First-principles data

| formula | symmetry | case | theory | remark | result |
|---|---|---|---|---|---|
| conversion of adsorbed CH3CH2OH and adsorbed bromine into adsorbed CH3CH2O and adsorbed HBr on Mo(110) | - | - | rev-vdW-DF2 | - | O-H bond length in the transition state (breaking bond) 2.27 Å; length of the forming H-Br bond in the transition state 1.50 Å; magnitude of the imaginary frequency at the transition state in the rigid-slab approximation 94 cm⁻¹; total net Bader charge of the adsorbed species in the TS geometry -0.70 e; ZPVE correction to the forward barrier height -0.17 eV |
| CO on fluorinated wurtzite ZnO(10-10) with 11.9 F/nm² | - | adsorbed as the whole molecule, 0.75 per square nanometre | ωB97M-V//r2SCAN+rVV10 | not checked against measurements; the surface is metastable, as it has a lower form; a bond of the surface opens | binding energy to the surface (negative if bound) -0.07 eV |
| perovskite-structured SrTiO3 | - | (110) film at -1% biaxial strain, space group Imm2, pseudocubic axes a ≤ b | r2SCAN+rVV10 | not checked against measurements; functionals disagree on whether it's polar; the cell is polar, so this may be a frozen ferroelectric's response; omits the quantum motion that keeps real SrTiO3 non-polar | ionic polarization calculated from formal charges 3.7 μC cm⁻² |
| gaseous SbH(vinyl) | - | name: hydrido(vinyl)antimony | ωB97M-V//ωB97X-D3(BJ) | not checked against measurements | adiabatic ionisation potential (AIP) 7.78 eV |
| Pt2CuIn | P4/mmm | - | RPBE | - | cell length a 4.107 Å; lattice constant c 3.854 Å |
| bare Ru(0001) | - | isopropoxodimethylaluminium adsorbed on a full inhibitor layer of acetylacetone (enol) (bound by Hacac → C5H7O2* + ½ H2; 2.5 per nm²), 1.57 nm² cell, gas at 10 Pa | transition-state theory on rev-vdW-DF2//r2SCAN+rVV10 | not checked against measurements; with estimated vibrations | base-10 logarithm of the equilibrium fractional coverage of the intact adsorbate at 250 °C, without reactions -3.2 |
| Cl substituting for Al at the coincidence interface of IrAl(110) with Ta-terminated WC-type TaN(0001) | - | one solute atom per 1.14 nm², matched at 9:16 surface cells, rotated by 5.9°, TaN strained by -0.4% and -4.2% | RPBE | not checked against measurements; an idealized interface, with no sites tried inside the TaN | solute binding energy at the most stable site relative to a substitutional site in bulk IrAl, negative if bound -1.94 eV |
| alpha-Al2O3 | R-3c | Ir on Al's site, in its lowest form at each charge | DFT (r2SCAN) | the supercell may bias an open shell's anisotropy; not checked against measurements | dE_f/dε_∥ ((001) biaxial strain, tension positive, charge state +1, EF = E_VBM) -99 meV/%; strain derivative of the defect formation energy under uniaxial tension along [100], charge state +1, Fermi level at the VBM -35 meV/% |
| N on O's site in amorphous InGaZnO4 | - | charge 0, with N bonded to In at 2.09 Å, Zn at 2.17 Å, In at 2.23 Å, In at 2.30 Å | DFT (r2SCAN) | a learned potential made the glass | Bader effective charge of that N -1.15 e |
| Σ75 (7-51)[11-2] symmetric tilt grain boundary in CsCl-type IrAl | - | - | DFT (r2SCAN) | not checked against measurements | ideal work of separation 2.97 J/m² |
| amorphous In-Ga-Zn oxide (In:Ga:Zn = 4:1:1) | - | O atom (bonded to 4 In; 3.60 Å from the defect) at an O vacancy (charge 0; the missing O was bonded to 1 In and 2 Ga; nearest metals Ga at 1.4 Å, In at 1.9 Å, Ga at 2.0 Å, In at 3.5 Å and In at 3.6 Å) | HSE06 on r2SCAN geometries | such values missed their lab check; a learned potential made the glass; the sign means little, as η is near 1 | oxygen-17 quadrupolar coupling C_Q 1.84 MHz |
| lone magnesium atom on a free-standing one-layer 1H-MoTe2 membrane with one missing Te atom in the top face | - | - | HSE06+rVV10 on r2SCAN+rVV10 geometries | the same calculation in r2SCAN+rVV10 missed its lab check | binding strength at the deepest site, measured from the isolated atom (positive if bound) 2.68 eV; transition-state energy relative to the isolated atom, for passage through the sheet 0.66 eV; energy change from an adatom on the pristine sheet to the most stable site -2.30 eV; ΔETS for passing through the sheet (ref. adatom on pristine sheet) 1.04 eV |
| hydroxylated HfO2 (monoclinic) (-111), 2.3 terminal + 2.3 bridging OH/nm^2 | - | reaction O-H* + Ti(OiPr)4 → O-Ti(OiPr)3* + iPrOH (first ligand exchange), periodic surface cell, 1.31 nm² | rev-vdW-DF2//r2SCAN+rVV10 | not checked against measurements | adsorption energy prior to reaction, negative for binding -2.73 eV; energy change on going from the separated reactants to the separated products -2.52 eV; reaction energy to the adsorbed product state, referenced to the separated reactants, before desorption -2.11 eV |
| clean (110) surface of RuAl | - | C atom (bonded to 2 O, and to Ru of the surface) of intact adsorbed CO2, 1.00 nm⁻² coverage | PBEsol ΔSCF on r2SCAN+rVV10 geometries | not checked against measurements | ΔEB(C 1s) relative to C bound to 2 O in CO2(g), with the adsorbate-free work function φ added to the Fermi-referenced EB -5.56 eV |
| β-Ga2O3 | C2/m, monoclinic | C_O defect, -2 charge state, on the oxygen site with 4 gallium neighbors between 1.87 and 2.07 Å | DFT (r2SCAN) | such values missed their lab check | initial-state O 1s BE shift vs. pristine bulk (one atom, 2.7 Å from defect center) -1.24 eV; initial-state EB(defective) − EB(pristine) for O 1s, averaged over 2 atoms 2.8 Å from the defect center -1.42 eV; initial-state EB(defective) − EB(pristine) for O 1s, averaged over 4 atoms 3.0 Å from the defect center -0.92 eV; initial-state EB(defective) − EB(pristine) for O 1s, averaged over 2 atoms 3.1 Å from the defect center -0.86 eV; initial-state EB(defective) − EB(pristine) for O 1s, averaged over 2 atoms 3.2 Å from the defect center -0.94 eV |
| stack of monoclinic HfO2(010) between Mo(110) electrodes | - | interface (2) | hybrid DFT (HSE06) | one small model of the interface; this method failed its lab check on electron barriers | valence band offset between the electrode Fermi level and the oxide VBM 4.18 eV |
| the gas-phase dissociation ZrEtCl2 → ZrCl2 + C2H5 | - | - | B2GP-PLYP-D3(BJ)//ωB97X-D3(BJ) | not checked against measurements | dissociation energy at 0 K 2.98 eV |
| diamond cubic Si | Fd-3m, cubic | tungsten interstitial migration, path: the lowest for long-range travel, charge 0 | DFT (PBEsol) | a change of spin could lower the barrier; the same calculation in r2SCAN missed its lab check | lowest eigenvalue of the saddle-point elastic dipole tensor relative to the orientation-averaged ground state (positive for lattice expansion) 6.1 eV; intermediate principal value of the saddle-point elastic dipole tensor relative to the orientation-averaged ground state (positive = expansive) 10.3 eV; largest principal value of the saddle-point elastic dipole tensor relative to the orientationally averaged ground-state dipole tensor (positive for lattice expansion) 11.6 eV |
| single hydrogen atom at an oxygen vacancy site in amorphous In-Ga-Zn oxide, cation ratio In:Ga:Zn = 5:1:6 | - | average over sites | HISS | a learned potential made the glass; not checked against measurements; in r2SCAN it would probably ionise first at some sites | lowest single-hop barrier from metal-bound H to hydroxyl, charge state +1 1.38 eV; Ea,min of a single metal-to-metal H hop, q = +1 1.41 eV |
| solid C3H6Cl6Ge3 (SMILES [Cl][Ge]1([Cl])[CH2][Ge]([Cl])([Cl])[CH2][Ge]([Cl])([Cl])[CH2]1) | - | molecular crystal, space group P-1, 2 formula units per primitive cell, hypothetical packing copied from the Si analogue | PBE0-D4//rev-vdW-DF2 | the same calculation in rev-vdW-DF2 missed its lab check on differences between like compounds; melting and decomposition are ignored | base-10 logarithm of the vapor pressure in Pa at 25 °C -3.1; base-10 logarithm of the vapor pressure in Pa at 75 °C -0.4; base-10 logarithm of the vapor pressure in Pa at 125 °C 1.7; base-10 logarithm of the vapor pressure in Pa at 175 °C 3.3; sublimation point at 1 Torr 410 K |
| Mn(CO)3⁻ + CO⁺ ion-pair channel of gas-phase Mn(CO)4 under electron impact | - | - | B2GP-PLYP-D3(BJ)//ωB97X-D3(BJ) | not checked against measurements; the double hybrid and the other functionals disagree; a ground state's spin is unsure; spin-contaminated | thermodynamic threshold (T = 0 K) 15.56 eV |
| gaseous ZrCl4(NH3) | - | name: amminetetrachlorozirconium | r2SCAN-D4//ωB97X-D3(BJ) | not checked against measurements | VIE 10.40 eV; adiabatic ionisation potential (AIP) 9.78 eV; vertical electron affinity 0.65 eV; EA_ad 1.13 eV; first VDE of the corresponding monoanion 1.56 eV |
| α-quartz SiO2 | P3221 | C on Si's site next to Zr on Si's site, charge 0, C1 symmetry, local vibrational mode: the 2nd highest of 5, mainly a stretch of O-C, in a phonon gap | HSE06 at r2SCAN's lattice | its lab check passed, but had no case like this; the structure may be metastable in r2SCAN | ω_harm 1052 cm⁻¹ |
| the aqueous oxidation of the Si-H bond of SiH(SiH3)2-H (a cluster model of silicon) by H2O2 | - | 3 further explicit waters, etchant at 1 mol/L, multistep oxidation | ωB97M-V/C-PCM//B3LYP-D4 | this method missed its lab check | ΔG‡ at 25 °C (maximum rise in G from the reactants or any prior minimum) 148.9 kJ mol⁻¹; log10 of the reaction rate per bond in 1/s from the Eyring equation at 25 °C with 1 M etchant -13.3 |